Simulation summary

In experiments on NdSb (Fm-3m), the formation enthalpy is -58.8 kcal/mol, or -1.27 eV/atom (NaCl type). r2SCAN+rVV10 predicts that NdSb [Fm-3m] has a formation energy per atom of -1.4 eV per atom.
r²SCAN predicts that orthorhombic Sn3Ba4O10 [Cmce, orthorhombic] has a formation energy per atom of -2.4 eV per atom.
r²SCAN gives orthorhombic PdZrAs [Pmmn, orthorhombic] a formation energy per atom of -1.0 eV per atom.
r²SCAN gives monoclinic Ca3Tl2Cl8 [C2/m, monoclinic] a formation energy per atom of -2.3 eV per atom.
r2SCAN+U gives tetragonal CoCs2SiO4 [I-4, tetragonal] a formation energy per atom of -2.2 eV per atom.
r²SCAN predicts that BaAg3Si [P4/nmm] has a formation energy per atom of -0.2 eV per atom.
r2SCAN+rVV10 gives cubic AuNaTe [F-43m, cubic] (spin-restricted) a formation energy per atom of -0.4 eV per atom.
r²SCAN gives monoclinic BaGeAs2O8 [C2/m, monoclinic] a formation energy per atom of -1.9 eV per atom.
r2SCAN+U predicts that trigonal FeLaTeO6 [P-31c, trigonal] has a formation energy per atom of -2.2 eV per atom.
r²SCAN predicts that orthorhombic ZrHfC [Imma, orthorhombic] has a formation energy per atom of -0.8 eV per atom.
HSE gives orthorhombic CuNd2KS4 [Cmcm, orthorhombic] a formation energy per atom of -1.8 eV per atom.
r2SCAN+rVV10 gives tetragonal Bi2Sr2Ba2S [I4/mmm, tetragonal] a formation energy per atom of -1.5 eV per atom.